formula & symmetry & case & functional & remark & result & measured \\
\hline
NaLaO2(11-20) & R-3m, #166 & 5.4 Å film & SCAN & - & electron affinity 1.25 eV & - \\
HfWN2 & P-6m2, #187 & - & DFT (PBEsol) & without LO-TO splitting & top optical phonon 586 cm-1 & - \\
CuAu-I-type NiMn(110) & - & 8.2 Å film & DFT (PBE) & - & surface energy 1.75 J/m2 & - \\
GaAlNP & P3m1 & (11-20) surface, 5.3 Å film & DFT (PBEsol) & - & surface energy 0.73 J/m2 & - \\
Ni2B(100) & I4/mcm, #140 & 4.9 Å film & WC & - & density of states within about 0.2 eV of the Fermi level 0.605 states/eV per atom & - \\
Mn2Fe2Co(010) & Cm, #8 & 3.6 Å film & DFT (r2SCAN) & - & density of states within about 0.2 eV of the Fermi level 0.637 states/eV per atom; spin polarisation near the Fermi level -49.20 %; largest spin moment on one atom 3.779 μB & - \\
monoclinic HfO2(001) & - & 5.2 Å film & DFT (LDA) & doubtful: it includes the strain energy of another functional's geometry & surface energy 1.70 J/m2 & - \\
D03 Fe3Ga & - & - & DFT (PBEsol) & - & net moment 1.48 μB/atom & - \\
HfTiO4(100) & Pmn2_1, #31 & 5.8 Å film & DFT (PBEsol) & - & mean distance to the nearest neighbour 1.836 Å; distance between the film's outermost nuclei 5.125 Å; shortest distance between two atoms 1.801 Å & - \\
hexagonal Y2O3 & P-3m1, #164 & neutral oxygen vacancy (VO) (4-fold site), 30-atom cell, O-rich & DFT (PBE) & doubtful: it includes the strain energy of another functional's geometry & defect formation energy 6.37 eV & - \\
rhombohedral perovskite KNbO3 & - & tantalum substitutional on niobium (TaNb), 1 in 9 & DFT (LDA) & doubtful: it includes the strain energy of another functional's geometry & substitution energy -1.18 eV & - \\
VSiC2(11-20) & R3m, #160 & 6.2 Å film & DFT (PBEsol) & - & mean distance to the nearest neighbour 1.844 Å; distance between the film's outermost nuclei 4.605 Å; shortest distance between two atoms 1.795 Å & - \\
MgSiN2(11-20) & P3m1, #156 & 6.2 Å film & SevenNet-0+D3(BJ) (machine-learned potential) & - & surface energy 1.42 J/m2 & - \\
NbZrO4 & P4/mmm, #123 & - & DFT (PBEsol) & - & lattice constant a 3.553 Å; lattice constant c 4.971 Å; density 6.567 g/cm³; mean distance to the nearest neighbour 2.157 Å; mean distance from Zr to its 8 nearest neighbours 2.184 Å & - \\
Al2B3N5 & C2 & - & DFT (PBEsol) & - & volume 7.5 Å³/atom & - \\
wurtzite InSb & P63mc & (11-20) surface, 7.0 Å film & DFT (PBEsol) & - & electron affinity 4.23 eV & InSb (cubic, F-43m): electron affinity = 4.59 eV \\
MoSeTe & P-3m1, #164 & nanosheet, 3 layers & HSE06@PBE & - & computed smallest direct gap 1.801 eV & - \\
BiSbSeTe2 & Pm, #6 & phosphorus substitutional on tellurium (PTe) (next to 2 Bi and 1 Sb), 12.5% P & PBE+D3(BJ) & - & lattice constant a 7.258 Å; lattice constant b 4.181 Å; lattice constant c 10.12 Å; mean distance from the doped site to its 3 nearest neighbours 2.694 Å; change in volume per atom -3.740 % & - \\
1T-SnSe2 & P-3m1, #164 & nanosheet, 3 layers & DFT (r2SCAN) & - & computed smallest direct gap 1.206 eV & bulk SnSe2 (CdI2 type (C6), P-3m1): smallest direct gap = 1.62 eV (direct transition, optical absorption) \\
InB2P3(100) & Imm2, #44 & 5.1 Å film & DFT (LDA) & doubtful: it includes the strain energy of another functional's geometry & surface energy 1.24 J/m2 & - \\
Nb2S3Se & P-6m2, #187 & - & PBE+D3(BJ) & - & lattice constant a 3.333 Å; lattice constant c 24.04 Å & - \\
HfSSe & P21/m & sheet, 2 layers & PBE+D3(BJ) & - & cleavage energy 0.41 J/m2 & - \\
Ga2AlP2As(11-20) & P3m1, #156 & 5.9 Å film & PBE0@PBE & - & electron affinity 4.50 eV & - \\
Zr3RhCu2 & Cmmm, #65 & - & DFT (PBEsol) & - & lattice constant a 4.532 Å; lattice constant b 13.57 Å; lattice constant c 3.305 Å; density 8.229 g/cm³; mean distance to the nearest neighbour 2.776 Å; shortest distance between two atoms 2.767 Å & - \\